DFT results

| crystal | case | theory | cell volume per cation [Å³] | average biaxial film stress σ_f (compressive negative) [GPa] |
|---|---|---|---|---|
| antipolar orthorhombic (Pbca) Hf0.5Zr0.5O2 doped with 6.25 cat.% Sc, charge-compensated by oxygen vacancies on 1.56% of the O sites | clamped to the polar phase's (111) plane at 0% biaxial strain, in its own lowest orientation, one quasi-random Hf15Zr15Sc2O63 cell | r²SCAN+rVV10 | 33.36 | 0.7 |